DFT results

## ScBiO3 (space group No. 161), (0001) surface
DFT-r2SCAN results
remark: may be polar
E_surf: 1.27 J/m^2

## V5B6 (space group Pmma), (001) surface
DFT-r2SCAN results
E_surf: 3.90 J/m^2

## Cu4MnTh (space group No. 216), (111) surface
DFT-r2SCAN results
E_surf: 1.53 J/m^2

## Cr2BeO4 (space group No. 62), (100) surface
DFT-r2SCAN results
E_surf: 2.07 J/m^2

## β-WB (space group Cmcm), (111) surface
DFT-PBEsol results
E_surf: 2.60 J/m^2

## Zr4Sr23GeO32 (space group No. 8), (001) surface
DFT-r2SCAN results
E_surf: 0.64 J/m^2

## ZnMg4O5 (space group No. 15), (15-2) surface
r2SCAN+rVV10 results
E_surf: 1.22 J/m^2

## LiCuP2N4 (space group I-4), (102) surface
DFT-r2SCAN results
remark: may be polar
E_surf: 2.13 J/m^2

## Mg24PN15 (space group No. 148), (0001) surface
DFT-r2SCAN results
E_surf: 1.15 J/m^2

## Li12Na3CsGe4O16 (space group No. 87), (001) surface
DFT-r2SCAN results
E_surf: 0.64 J/m^2

## Ir2LaGe2 (space group No. 129), (100) surface
DFT-r2SCAN results
E_surf: 1.34 J/m^2

## post-titanite CaGe2O5, (010) surface
DFT-r2SCAN results
E_surf: 1.40 J/m^2

## IrCu2Zn (space group Cmcm), (001) surface
DFT-r2SCAN results
E_surf: 1.70 J/m^2

## luzonite-type GaIn3As4 (space group No. 215), (100) surface
r2SCAN+rVV10 results
E_surf: 0.91 J/m^2

## Nb6O (space group No. 12), (100) surface
DFT-PBEsol results
E_surf: 2.47 J/m^2

## CdZn7Se8 (space group F-43m), (331) surface
DFT-r2SCAN results
E_surf: 0.54 J/m^2